First-principles data

With r2SCAN+rVV10, we obtain for a surface O atom (bonded to 3 Hf; 3.9 Å below the adsorbate-free surface's top heavy atom) beside intact adsorbed Ta(NMe2)5 on non-crystalline HfO2 carrying 6.7 OH per nm² of surface (coverage 0.84 per nm²) (remark: one small patch, and a learned potential made the glass; a bond of the surface opens) a smallest bonded O–Hf distance of 1.98 Å and a longest O–Hf bond length of 2.17 Å.